TaAu2Cu, (110) film, about 8 Å thick
functional: PBEsol
density of electronic states g(E) within roughly 0.2 eV on either side of the Fermi level: 0.697 states/eV per atom